First-principles data

HISS + transition-state theory with a kT/h prefactor run on a regular B-N bond near the interface of h-BN on monolayer MoS2, 1.8 Å into the h-BN from interface 1, total charge 0, reaction: among the atoms of B-N + H2, a step that breaks H-H and forms B-H and N-H (remark: one path at one site in one model; a more direct path may be much lower; an end point may not be fully relaxed; may include a change elsewhere in the stack; not checked against measurements) finished: log10 of the forward rate constant (s⁻¹) from the ZPE-corrected barrier at 125 °C = -10.5, log10 of the forward rate constant (s⁻¹) from the ZPE-corrected barrier at 400 °C = -0.7, decadic logarithm of the ZPVE-corrected rate constant of the reverse reaction in s⁻¹ at 125 °C = 7.4, decadic logarithm of the ZPVE-corrected rate constant of the reverse reaction in s⁻¹ at 400 °C = 9.9
RPBE//rev-vdW-DF2 run on reaction MoO2(acac)2* → MoO2(CH3C(O)CC(CH3)O)(acac)* + H* on Mo(110) precovered with 9.1 H per nm², 1.75 nm² cell, acac: acetylacetonate finished: barrier height from the adsorbed reactant to the transition state = 0.68 eV, E_TS − E(gas-phase reactant) = -1.54 eV, E_TS(covered) − E_TS(clean), both relative to the gas phase = 0.50 eV